Computed values

Calculations on Bi$_{2}$GeSb$_{2}$Te$_{7}$ (#164) with DFT-r2SCAN yield a hole mass (harmonic mean over directions) of 0.123 m_e.
Calculations on Al$_{4}$AsSb$_{3}$ (#160) with TPSS yield a hole mass (harmonic mean over directions) of 0.211 m_e.
Calculations on SrGeN$_{2}$O$_{8}$ (#12) with AM05 (remark: doubtful) yield a hole mass (harmonic mean over directions) of 2.152 m_e.
Calculations on Pb$_{4}$SnS$_{3}$Te$_{2}$ (#44) with DFT-r2SCAN (remark: doubtful: the cells may differ in a second way, such as a distortion that only some of them made, so their differences needn't come from the stated change) yield a hole mass (harmonic mean over directions) of 0.119 m_e and a highest zone-centre vibration of the computed cell of 214.2 cm⁻¹.
With DFT-PBEsol, we obtain for RbKZn$_{2}$As$_{2}$ (#164) a hole mass (harmonic mean over directions) of 0.075 m_e, a shear modulus (Hill average) of 24.64 GPa, a Young's modulus (Hill average) of 60.03 GPa, an elastic constant C11 of 104.7 GPa and an elastic constant C12 of 31.48 GPa.
Calculations on In$_{2}$Al$_{4}$P$_{3}$As$_{3}$ (#156) with r²SCAN+D4 yield a hole mass (harmonic mean over directions) of 0.331 m_e.
Calculations on Cs$_{2}$KLa$_{3}$Te$_{3}$Se$_{3}$ (#1) with r²SCAN+D3(BJ)-ATM yield a hole mass (harmonic mean over directions) of 0.709 m_e.
Calculations on Li$_{3}$Cl$_{2}$At (#44) with rev-vdW-DF2 (remark: doubtful) yield a hole mass (harmonic mean over directions) of 0.888 m_e.
With vdW-DF-C09, we obtain for SrGeP$_{2}$ (#122) a hole mass (harmonic mean over directions) of 0.315 m_e.
Calculations on Ba$_{3}$Se$_{2}$Te (#164) with TM yield a hole mass (harmonic mean over directions) of 0.552 m_e.
With mTASK, we obtain for MgTiRhTl (#216) (remark: doubtful) a hole mass (harmonic mean over directions) of 0.727 m_e.
Calculations on Cu$_{2}$B$_{2}$S$_{3}$Se (#5) with TASK yield a hole mass (harmonic mean over directions) of 0.533 m_e.